| Crystal | Symmetry | Functional | Remark | Energy of mixing ΔE_mix (reference states: Ti2SnO6 and Ti2GeO6, both in space group C222) [meV per atom] |
|---|---|---|---|---|
| Ti4SnGeO12 | #21 | r2SCAN | doubtful: it includes the strain energy of another functional's geometry | 2.892 |